First-principles data

With r²SCAN, we obtain for silicon(IV) oxide (SiO2) [P3121] (α-quartz structure, in biaxial tension in (10-10), equal strains in the plane, free along its normal) a separation of the silicon–oxygen neighbours most extended by the load when biaxially strained by 22.5% of 1.871 angstrom.